Computed values

formula & system & functional & remark & ε_∞ (mean) \\
\hline
aluminum and phosphorus co-doped Hf0.5Zr0.5O2, monoclinic P21/c polymorph, 6.25% and 6.25% of cation sites respectively & fully relaxed, single Hf14Zr14Al2P2O64 SQS & r2SCAN & not checked against measurements; a more distorted form of the stress-free monoclinic phase is lower & 4.46 \\
polar orthorhombic Pca21 phase of HfO2 codoped with nitrogen on 3.12% and hydrogen on 3.12% of the anion sites & no external stress, supercell composition Hf32O60N2H2 & LDA & not checked against measurements & 5.30 \\
tetragonal (P42/nmc) HfO2 with Ho on 18.8% of the cation sites and compensating vacancies on 4.69% of the O sites & stress-free, one quasi-random Hf26Ho6O61 cell & LDA & not checked against measurements; the tetragonal cell is distorted, and is tetragonal only on average; nearer to cubic than to tetragonal & 5.02 \\
tetragonal (P42/nmc) HfO2 co-doped with 3.12 at.% Y and 3.12 at.% V (cation basis) & fully relaxed, single Hf30YVO64 SQS & r2SCAN+rVV10 & not checked against measurements; the tetragonal cell is distorted, and is tetragonal only on average; the cell is held, and may deform if free & 4.77 \\
monoclinic (P21/c) HfO2 with Al on 6.25% and Gd on 6.25% of cation sites and compensating vacancies on 3.12% of O sites & fully relaxed, single Hf28Al2Gd2O62 SQS & r2SCAN & not checked against measurements & 4.39 \\
Sr/Ta co-substituted Pca2₁ ZrO2 (Sr on 6.25% of cation sites, Ta on 12.5% of cation sites) & fully relaxed, single Zr26Ta4Sr2O64 SQS & r2SCAN+rVV10 & not checked against measurements & 5.05 \\
t-phase ZrO2 (P42/nmc) with 12.5% Ga (cation-site basis) and 3.12% compensating O vacancies (O-site basis) & coherent with the (111) plane of the polar phase at 0% biaxial strain, in its own most stable orientation, one SQS supercell (Zr28Ga4O62) & r2SCAN+rVV10 & not checked against measurements; the tetragonal cell is distorted, and is tetragonal only on average & 4.92 \\
polar orthorhombic (Pca21) Hf0.5Zr0.5O2 with Gd on 6.25% of the cation sites, Ge on 3.12% of the cation sites and compensating vacancies on 1.56% of the O sites & stress-free, one quasi-random Zr15Hf14Gd2GeO63 cell & HSE06 & not checked against measurements & 4.47 \\
Al/W co-substituted Pca2₁ HfO2 (Al on 6.25% of cation sites, W on 3.12% of cation sites) & fully relaxed, single Hf29Al2WO64 SQS & LDA & not checked against measurements & 5.18 \\
Y/W co-substituted Pca2₁ HfO2 (Y on 6.25% of cation sites, W on 3.12% of cation sites) & fully relaxed, single Hf29Y2WO64 SQS & HSE06 & not checked against measurements & 4.44 \\
tetragonal (P42/nmc) HfO2 with Y on 3.12% of the cation sites and F on 1.56% of the anion sites & stress-free, one quasi-random Hf31YO63F cell & PBEsol & not checked against measurements & 5.12 \\
C-substituted t-phase Hf0.5Zr0.5O2 (space group P42/nmc), 1.56% of anion sites C, 1.56% of O sites vacant for charge compensation & fully relaxed, single Hf16Zr16CO62 SQS & LDA & not checked against measurements; the cell is held, and may deform if free & 5.56 \\
tetragonal (P42/nmc) HfO2 co-doped with 6.25 at.% Mg and 6.25 at.% W (cation basis) & fully relaxed, single Hf28Mg2W2O64 SQS & LDA & not checked against measurements; the tetragonal cell is distorted, and is tetragonal only on average & 5.22 \\
monoclinic (P21/c) Hf0.75Zr0.25O2 with Ba on 6.25% of the cation sites and compensating vacancies on 3.12% of the O sites & stress-free, one quasi-random Hf23Zr7Ba2O62 cell & r2SCAN & not checked against measurements & 4.59 \\
barium and tantalum co-doped HfO2, monoclinic P21/c polymorph, 3.12% and 6.25% of cation sites respectively & fully relaxed, single Hf29Ta2BaO64 SQS & HSE06 & not checked against measurements & 4.32 \\
t-phase HfO2 (P42/nmc) with 6.25% Tb (cation-site basis) and 1.56% compensating O vacancies (O-site basis) & fully relaxed, single Hf30Tb2O63 SQS & LDA & not checked against measurements & 5.17 \\
zinc and molybdenum co-doped ZrO2, monoclinic P21/c polymorph, 6.25% and 6.25% of cation sites respectively & fully relaxed, single Zr28Zn2Mo2O64 SQS & r2SCAN+rVV10 & not checked against measurements & 5.13 \\
tetragonal (P42/nmc) HfO2 co-doped with 12.5 at.% Y and 6.25 at.% W (cation basis) & fully relaxed, single Hf26Y4W2O64 SQS & r2SCAN & not checked against measurements; the tetragonal cell is distorted, and is tetragonal only on average & 4.74 \\
tetragonal (P42/nmc) ZrO2 co-doped with 3.12 at.% Ba and 3.12 at.% Mo (cation basis) & fully relaxed, single Zr30BaMoO64 SQS & HSE06 & not checked against measurements & 4.72 \\
HfO2 (polar orthorhombic, No. 29) doped with La on 6.25% of cation sites and H on 3.12% of anion sites & fully relaxed, single Hf30La2O62H2 SQS & PBEsol & not checked against measurements & 5.15 \\
Hf0.5Zr0.5O2 in the monoclinic P21/c phase, Ta substituting on 12.5% of cation sites and N on 6.25% of anion sites & fully relaxed, single Hf14Zr14Ta4O60N4 SQS & r2SCAN & not checked against measurements & 5.03 \\
Zn/W co-substituted Pca2₁ Hf0.5Zr0.5O2 (Zn on 6.25% of cation sites, W on 6.25% of cation sites) & fully relaxed, single Hf14Zr14Zn2W2O64 SQS & HSE06 & not checked against measurements & 4.63 \\
tetragonal (P42/nmc) phase of ZrO2 with cation-site La on 6.25% of cation sites and anion-site Cl on 3.12% of anion sites & fully relaxed, single Zr30La2O62Cl2 SQS & r2SCAN+rVV10 & not checked against measurements; the tetragonal cell is distorted, and is tetragonal only on average & 5.04 \\
monoclinic Hf0.5Zr0.5O2, space group P21/c, doped with holmium (18.8% of cation sites) and containing 4.69% compensating oxygen vacancies & fully relaxed, single Hf13Zr13Ho6O61 SQS & LDA & not checked against measurements & 4.91 \\
HfO2 in the polar orthorhombic Pca2₁ phase with Y on 12.5% of the cation sublattice, layered by filling adjacent cation planes ⊥ b in turn, and charge-compensating vacancies on 3.12% of O sites & no external stress, supercell composition Hf28Y4O62 & PBEsol & not checked against measurements & 4.99 \\
yttrium and vanadium co-doped HfO2, monoclinic P21/c polymorph, 9.38% and 9.38% of cation sites respectively & fully relaxed, single Hf26Y3V3O64 SQS & HSE06 & not checked against measurements & 4.42 \\
Hf0.5Zr0.5O2 (polar orthorhombic, No. 29) doped with La on 12.5% of cation sites and F on 6.25% of anion sites & fully relaxed, single Hf14Zr14La4O60F4 SQS & r2SCAN & not checked against measurements & 4.67 \\
tetragonal (P42/nmc) HfO2 with Sr on 3.12% of the cation sites, compensating vacancies on 1.56% of the O sites and uncompensated vacancies on 1.56% of the O sites & stress-free, one quasi-random Hf31SrO62 cell & HSE06 & not checked against measurements; the tetragonal cell is distorted, and is tetragonal only on average & 4.51 \\
Zn/W co-substituted Pca2₁ Hf0.5Zr0.5O2 (Zn on 3.12% of cation sites, W on 3.12% of cation sites) & fully relaxed, single Hf15Zr15ZnWO64 SQS & HSE06 & not checked against measurements & 4.59 \\
3.12 cat.% Mg-doped tetragonal ZrO2 (P42/nmc) with 1.56% compensating plus 3.12% uncompensated vacancies on the O sites & fully relaxed, single Zr31MgO61 SQS & r2SCAN & not checked against measurements & 5.47 \\
polar orthorhombic (Pca21) HfO2 with S on 1.56% of the anion sites & no external stress, supercell composition Hf32O63S & r2SCAN & not checked against measurements & 4.80 \\
strontium and niobium co-doped HfO2, monoclinic P21/c polymorph, 6.25% and 12.5% of cation sites respectively & fully relaxed, single Hf26Nb4Sr2O64 SQS & r2SCAN+rVV10 & not checked against measurements & 4.75 \\